Formula & Symmetry & Case & Theory & Remark & Result & experimental value \\
\hline
tetragonal Fe$_2$CoNi & No. 123 & - & DFT-PBEsol & - & total magnetic moment per atom 1.78 Bohr magnetons per atom & - \\
trigonal NbWAl$_{10}$ & No. 149 & +2% biaxial strain in the (0001) plane & PW91 & doubtful & density of electronic states g(E) within roughly 0.4 eV on either side of the Fermi level 0.303 states/eV per atom & - \\
trigonal SrCdZnAs$_2$ & No. 156 & +1% biaxial strain in the (0001) plane & r2SCAN+D4 & - & lowest optical phonon frequency at Γ (imaginary shown as negative) 62.88 cm^-1 & - \\
trigonal LaIn$_2$N$_3$ & No. 164 & - & DFT-PBEsol & - & calculated VBM–CBM gap 0.34 eV & - \\
tetragonal Sn$_5$MgO$_6$ & No. 99 & +1.6% biaxial strain in the (001) plane & LAK & - & directionally averaged hole effective mass (harmonic mean) 1.502 m0 & - \\
moissanite-6H (silicon carbide) & - & - & PET-OMat-S (machine-learned potential) & - & formation energy -0.26 eV/atom & formation enthalpy -65.2 kJ/mol, or -0.338 eV/atom (6H, 298 K) \\
PdNi7 & Pmmm & - & DFT-PBE & - & total magnetic moment per atom 0.60 Bohr magnetons per atom & - \\
trigonal InY$_2$AlN$_4$ & No. 156 & P3m1 order with 10% unlike pairs & rSCAN & doubtful: it includes the strain energy of another functional's geometry & formation energy -1.19 eV/atom & - \\